Calculated properties

* Au3In2 [P-3m1], (01-11) surface: r2SCAN+rVV10 E_surf 0.97 J m-2